| Crystal | Space group | System | Theory | Remark | Result |
|---|---|---|---|---|---|
| (10-11) HfCo6Si6 surface | P6/mmm | 3.7 Å film | DFT (PBEsol) | - | work function φ 4.80 eV |
| (001) PdCu2 surface | I4/mmm | 8.9 Å film | TM | - | DOS within ~0.2 eV of EF 0.340 states/eV per atom |
| MgSe | R3m | P_Se (site 3 of 3), 1 in 12 | r²SCAN+D3(BJ) | - | net spin magnetization integrated over the cell 1 μB; max. atomic spin moment ms 0.311 μB |
| NbV2C2 | R-3m | - | SevenNet-0 (machine-learned potential) | without LO-TO splitting | highest phonon wavenumber at q = 0 (without LO–TO splitting) 537 cm^-1 |
| Fe3Al | P4/mmm | Mo substituting for Fe (next to 4 Al and 10 Fe), 1 in 24 | SevenNet-l3i5 (machine-learned potential) | - | substitutional energy 0.61 eV |
| (10-10) FeCo5 surface | P-62m | 7.4 Å film | DFT-LDA | - | magnetic moment 1.81 Bohr magnetons per atom |
| Ti3CS | Cmcm | neutral C vacancy, 30-atom cell | r²SCAN+D3(BJ)-ATM | - | DOS within ~0.4 eV of EF 0.478 states/eV per atom |
| MgCd3Zn2O6 | Pm | Fe substituting for Zn (site 1 of 2), 1 in 4 | DFT (PBEsol) | - | substitutional energy 0.89 eV |
| Ta3Fe | Pm-3n | neutral Fe vacancy, 32-atom cell, Fe-rich | DFT-LDA | doubtful: it includes the strain energy of another functional's geometry | defect formation energy 3.87 eV |
| HfTi5N5 | C2/m | - | hybrid DFT (HSE06) | - | DOS within ~0.4 eV of EF 0.340 states/eV per atom; Hill shear modulus 151.8 GPa; aggregate Young's modulus Y (VRH) 381.0 GPa; polycrystalline Poisson's ratio ν (Hill average) 0.255 |
| Ru5AuGa6 | Immm | - | DFT (r2SCAN) | - | lattice parameter along the a axis 4.267 Å; length of lattice vector b 6.085 Å; c 12.78 Å |
| W3NbMo2Pt2 | I212121 | - | DFT (r2SCAN) | - | DOS within ~0.4 eV of EF 0.822 states/eV per atom |